Q: What does GGA-PBEsol give for monoclinic Hf$_{8}$C$_{2}$N$_{3}$ (space group C2/m) (remark: without LO-TO splitting)?
A: The highest phonon wavenumber at q = 0 (without LO–TO splitting) is 677 cm^-1.

Task: estimate the PBEsol+D3 result for Au substituting for Zn in Zn2Sn2As3Sb (space group C2) (1 in 8) (remark: doubtful: it includes the strain energy of another functional's geometry).
Answer: substitution energy E$_{sub}$ 1.1 eV

Task: estimate the r2SCAN+rVV10 result for a Sb substitutional on S (site 4 of 4) in monoclinic CrCsP$_{2}$S$_{7}$ (space group C2) (1 of 28 replaced).
Answer: total spin magnetic moment of the cell 11 Bohr magnetons and highest spin magnetic moment among all atomic sites 2.924 Bohr magnetons

Task: estimate the vdW-DF3-opt1 result for rhombohedral AgPt$_{3}$ (space group R-3m).
Answer: electronic DOS in a window of about ±0.4 eV centered on the Fermi energy 0.836 states/eV per atom

Q: What does SCAN give for a monoclinic CdPb$_{5}$S$_{6}$(1 0 0) slab (space group C2/m) (10.1 Å thick film)?
A: The ionization potential is 5.5 eV.

Task: estimate the LDA result for a Pb substitutional on Ga (site 2 of 3) in trigonal Ga$_{3}$In$_{2}$ScN$_{6}$ (space group P3m1) (Pb doping level: 8.33%) (remark: doubtful).
Answer: calculated largest energy gap near the Fermi level 0.248 eV

Q: What does GGA-PBEsol give for a rhombohedral AlV$_{2}$C(11-20) slab (space group R3m) (5.8 Å thick film)?
A: The work function is 4.1 eV.

Q: What does GFN1-xTB (tight binding) give for a Sb substitutional on Si (next to 3 Ge and 1 Si) in orthorhombic SiGe (space group Amm2) (biaxial ε$_{∥}$ = +1.5% on (10-10), 25% Sb)?
A: The calculated E$_{gap}$ (HOMO-LUMO) is 0.000 eV.

Q: What does r²SCAN give for neutral interstitial H in tetragonal AlCu$_{2}$Ti$_{3}$ (space group P4/mmm) (24-atom simulation cell)?
A: The electronic DOS in a window of about ±0.4 eV centered on the Fermi energy is 0.941 states/eV per atom.

Task: estimate the PBEsol+DMFT result for a neutral W monovacancy (site 3 of 3) in hexagonal W$_{5}$VN$_{6}$ (space group P-6m2) (48-atom simulation cell).
Answer: maximum PM-phase persistent d-shell moment 0.127 Bohr magnetons and highest instantaneous on-site magnetic moment of the d electrons 1.721 Bohr magnetons

Q: What does LDA give for hexagonal GaAg$_{3}$Au$_{3}$ (space group P6$_{3}$/m)?
A: The electronic DOS in a window of about ±0.4 eV centered on the Fermi energy is 0.281 states/eV per atom.

Q: What does r2SCAN+SOC give for the (110) surface of Y5Ir4In (space group P4/mmm) (7.1 Å film) (remark: doubtful)?
A: The electronic DOS in a window of about ±0.2 eV centered on the Fermi energy is 0.521 states/eV per atom.

Task: estimate the r²SCAN result for a hexagonal CuMgAs(10-10) slab (space group P6$_{3}$mc) (7.1 Å thick film).
Answer: ionization potential 4.4 eV

Task: estimate the r²SCAN result for L21 AlRu$_{2}$Nb.
Answer: electronic DOS in a window of about ±0.4 eV centered on the Fermi energy 0.079 states/eV per atom

Q: What does EAM (force field) give for tetragonal CuPtCo (space group P4mm)?
A: The lowest zone-center optical phonon frequency (negative if imaginary) is 62.62 cm^-1.

Task: estimate the r²SCAN result for the (110) surface of CaLa2Cu3 (space group P4/mmm) (10.0 Å film).
Answer: work function 2.8 eV